Computed values

r²SCAN+rVV10 gives the rhombohedral Ba3Pd2Cu2 (0001) surface (R-3m, rhombohedral) a workfunction of 2.66 eV.
r2SCAN meta-GGA predicts that the (101) surface of SrCu4As3 (P4/mmm) has a workfunction of 3.01 eV.
r2SCAN meta-GGA gives the hexagonal MgHf3N4 (10-10) surface (P6_3/mmc, hexagonal) a workfunction of 2.91 eV.
r2SCAN meta-GGA predicts that the orthorhombic HfNb4Mo (103) surface (Pmma, orthorhombic) has a workfunction of 3.73 eV.
r2SCAN meta-GGA predicts that the (102) surface of PrHg6 (P4/mmm) has a workfunction of 3.77 eV.
DFT-LDA predicts that the monoclinic Mo3C2 (130) surface (C2/m, monoclinic) has a workfunction of 4.58 eV.
r2SCAN meta-GGA gives the tetragonal CoNi5Si2 (112) surface (P4/mmm, tetragonal) a workfunction of 4.93 eV.
r2SCAN meta-GGA predicts that the orthorhombic Sc3O4 (201) surface (Cmmm, orthorhombic) has a workfunction of 1.45 eV.
r2SCAN meta-GGA gives the orthorhombic ordered Ta1.5Nb1.5VIr4Ge4 (010) surface (Pmm2, orthorhombic) a workfunction of 4.42 eV.
r2SCAN meta-GGA gives the cubic LiPd2Sn (331) surface (Fm-3m, cubic) a workfunction of 3.95 eV.
DFT-LDA predicts that the trigonal RbAuZn (01-12) surface (P-3m1, trigonal) has a workfunction of 3.26 eV.
r2SCAN meta-GGA predicts that the perovskite SrRhO3 (001) surface (Pnma, orthorhombic) has a workfunction of 5.10 eV.
r²SCAN+rVV10 predicts that the trigonal disilicon tritelluride (10-13) surface (P-31m, trigonal) has a workfunction of 4.52 eV.
r2SCAN meta-GGA predicts that the (103) surface of BaPt2S3 (P41212) has a workfunction of 4.61 eV.
r2SCAN meta-GGA gives the tetragonal BaAg2Sn2 (102) surface (I4/mmm, tetragonal) a workfunction of 3.45 eV.
DFT (PBEsol) predicts that the tetragonal HfZn2Al (101) surface (P4/mmm, tetragonal) has a workfunction of 4.10 eV.